DFT-HSE06 run on Mg2Hg5Te7 (Cm) finished: calculated largest spacing between adjacent energy levels near the Fermi level = 0.379 eV, calculated HOMO-LUMO gap = 0.379 eV
MN15 run on Rb3MgH5 (I4/mcm), Zn substituting for Mg, 1 in 4 finished: calculated largest spacing between adjacent energy levels near the Fermi level = 5.300 eV, calculated HOMO-LUMO gap = 5.300 eV
DFT-PBEsol run on Sc4SbS2 (P21/m), chlorine replacing sulfur, substituted fraction x = 1/8 finished: energy of substitution = 1.50 eV
DFT-PBEsol run on In2GaP3 (R3), silicon replacing indium (site 2 of 2), substituted fraction x = 1/16 finished: calculated largest spacing between adjacent energy levels near the Fermi level = 0.795 eV, calculated HOMO-LUMO gap = 0.000 eV
DFT-PBEsol run on La4SOSe4 (Amm2) finished: electron effective mass = 0.53 mₑ
PET-MAD-S 1.6 (machine-learned potential) run on Cu5Zn2Al (I4/mmm) finished: C44 = 101.3 GPa, Poisson's ratio from the Hill-averaged bulk and shear moduli = 0.302, polycrystalline longitudinal sound velocity = 4.915 km s⁻¹, polycrystalline transverse sound velocity = 2.618 km s⁻¹, θD from elastic constants = 377.6 K
DFT-r2SCAN run on Cs2BaCd2Te4 (C2/m), (010)-oriented surface, slab thickness = 9.4 Å finished: E_surf = 0.37 J m-2
HSE12s+SOC run on Ti6GaSi (P-6m2), neutral titanium-site vacancy (site 1 of 2), 24-atom simulation cell finished: mean density of states in a window of roughly ±0.4 eV centred on EF = 0.673 states/eV per atom
DFT-PBEsol run on Ti6ZnGa (Pm-3) finished: mean density of states in a window of roughly ±0.4 eV centred on EF = 1.131 states/eV per atom
DFT-r2SCAN run on Hf3Mo2Pd (Cmmm), neutral Hf vacancy (14-fold site), 24-atom cell finished: mean radial displacement of the defect's first coordination shell (positive outward) = -0.058 Å, maximum host-atom displacement = 0.371 Å
DFT-PBEsol run on MnPdNiGa (I-4m2), (100)-oriented surface, slab thickness = 5.7 Å finished: E_surf = 1.88 J m-2
PBEsol+DMFT run on La3Pt2NiIn3 (P-62m) finished: largest long-lived d-shell local moment in the paramagnetic state = 0.092 μB, instantaneous d-shell moment (maximum over sites) = 1.000 μB, quasiparticle mass enhancement 1/Z = 1.074